Computed values

| Formula | Symmetry | System | Functional | Remark | Result |
|---|---|---|---|---|---|
| In1 Pt2 Y1 | - | (010) surface slab, ca. 9 Å thick, in the ordered crystal's own setting | DFT-HSE06 | - | D(E) averaged from about 0.2 eV below to about 0.2 eV above EF 0.344 states/eV per atom |
| Ag2 Pd5 Zr1(1 0 0) | No. 139 | film 6.0 angstroms in thickness | HSE12 | - | D(E) averaged from about 0.2 eV below to about 0.2 eV above EF 0.285 states/eV per atom |
| Nb1 Ni3 | No. 59 | - | DFT-r2SCAN | - | D(E) averaged from about 0.2 eV below to about 0.2 eV above EF 0.627 states/eV per atom |
| Pd2 Pt7(0001) | No. 162 | film 20.3 angstroms in thickness | MS-PBEl | - | D(E) averaged from about 0.2 eV below to about 0.2 eV above EF 1.924 states/eV per atom |
| Ni2 Pd1 Sn4(1 1 0) | No. 12 | film 11.6 angstroms in thickness | r2SCAN+rVV10 | - | D(E) averaged from about 0.2 eV below to about 0.2 eV above EF 0.546 states/eV per atom |
| Pd2 Ti1 Zn3 | No. 99 | - | BEEF-vdW | - | D(E) averaged from about 0.2 eV below to about 0.2 eV above EF 0.537 states/eV per atom; spin polarization near the Fermi level -7.80 %; highest spin moment of any atom 0.412 μ_B |
| Ag4 Cu1 | No. 12 | - | DFT-r2SCAN | - | D(E) averaged from about 0.2 eV below to about 0.2 eV above EF 0.253 states/eV per atom |
| ScBiSe | P4/nmm | (110) surface, 8.1 Å film | DFT-HSE06 | - | D(E) averaged from about 0.2 eV below to about 0.2 eV above EF 0.505 states/eV per atom |
| Ni5 Rh4 | - | (100) surface slab, slab thickness ca. 8 Å, Miller indices {110} in the underlying cubic lattice, Fe substitution at the outermost Ni positions | DFT-HSE06 | - | D(E) averaged from about 0.2 eV below to about 0.2 eV above EF 0.309 states/eV per atom; spin polarization near the Fermi level -32.46 %; highest spin moment of any atom 3.581 μ_B |
| Fe1 Ni4 Pt4(1 0 0) | No. 139 | film 7.8 angstroms in thickness | mBEEF | - | D(E) averaged from about 0.2 eV below to about 0.2 eV above EF 0.585 states/eV per atom; spin polarization near the Fermi level -27.32 %; highest spin moment of any atom 3.263 μ_B |
| Co1 S4 Ti2(0 1 0) | No. 12 | film 5.0 angstroms in thickness | DFT-r2SCAN | - | D(E) averaged from about 0.2 eV below to about 0.2 eV above EF 0.282 states/eV per atom; spin polarization near the Fermi level -22.12 %; highest spin moment of any atom 1.939 μ_B |
| Hf2 Ni1 Ti1 | No. 123 | - | DFT-PBEsol | - | D(E) averaged from about 0.2 eV below to about 0.2 eV above EF 1.027 states/eV per atom; ⟨vF⟩ 2.846 10⁵ m/s; Hill shear modulus 53.05 GPa; Young's modulus (Voigt–Reuss–Hill average) 140.6 GPa; c11 220.4 GPa; c12 80.49 GPa |
| YSc2Al6 | P6/mmm | (10-10) surface, 6.7 Å film | SG4 | doubtful | D(E) averaged from about 0.2 eV below to about 0.2 eV above EF 0.698 states/eV per atom |
| C1 Sn1 Y2(112̄0) | No. 194 | film 5.4 angstroms in thickness | DFT (LDA) | doubtful | D(E) averaged from about 0.2 eV below to about 0.2 eV above EF 0.594 states/eV per atom |
| Pd5 Sn1 | No. 155 | - | DFT-HSE06 | - | D(E) averaged from about 0.2 eV below to about 0.2 eV above EF 0.397 states/eV per atom |
| Co2 Ni1 Pd6(1 0 0) | No. 69 | film 5.7 angstroms in thickness | DFT-PBEsol | - | D(E) averaged from about 0.2 eV below to about 0.2 eV above EF 1.242 states/eV per atom; spin polarization near the Fermi level -68.37 %; highest spin moment of any atom 2.166 μ_B |
| Au4 Pt1 Sc5(1 0 1) | No. 123 | film 13.2 angstroms in thickness | DFT-HSE06 | - | D(E) averaged from about 0.2 eV below to about 0.2 eV above EF 0.462 states/eV per atom |
| Al3 Cu1 Ru1(1 1 0) | No. 107 | film 4.4 angstroms in thickness | MVS | - | D(E) averaged from about 0.2 eV below to about 0.2 eV above EF 0.447 states/eV per atom |
| Hf2 Se1 | - | (0001) surface slab, approximately 12 Å thick, with Zr on the outermost Hf sites | MS1 | - | D(E) averaged from about 0.2 eV below to about 0.2 eV above EF 1.143 states/eV per atom |
| Bi2 O1 Sc4(1 0 0) | No. 139 | film 8.6 angstroms in thickness | HISS | - | D(E) averaged from about 0.2 eV below to about 0.2 eV above EF 0.683 states/eV per atom |
| ThAsS | P4/nmm | (101) surface, 7.2 Å film | DFT-HSE06 | - | D(E) averaged from about 0.2 eV below to about 0.2 eV above EF 0.317 states/eV per atom |
| Au1 In2 Pd1(101̄0) | No. 164 | film 14.5 angstroms in thickness | BEEF-vdW | - | D(E) averaged from about 0.2 eV below to about 0.2 eV above EF 0.411 states/eV per atom |
| Bi2 Li3 Nd1(101̄0) | No. 164 | film 4.0 angstroms in thickness | rMS-RPBEl | - | D(E) averaged from about 0.2 eV below to about 0.2 eV above EF 0.791 states/eV per atom; highest spin moment of any atom 2.967 μ_B |
| Cu2 Ru1 Y8(1 1 0) | No. 12 | film 9.6 angstroms in thickness | HISS | - | D(E) averaged from about 0.2 eV below to about 0.2 eV above EF 0.837 states/eV per atom |